| formula | case | theory | remark | log10(k_−1/s⁻¹) for the reverse step at 400 °C |
|---|---|---|---|---|
| clean (110) surface of tungsten | reaction MoCl5 → MoCl4* + Cl* at a full inhibitor layer of 1-hexyne (bound by BuCCH → C6H9* + ½ H2; 5.4 per nm²), 1.48 nm² cell, gas at 10 Pa | transition-state theory on optB88-vdW//r2SCAN+rVV10 | not checked against measurements; an unconfirmed saddle; the top may be a constrained point on the way into the layer; with estimated vibrations | 7.8 |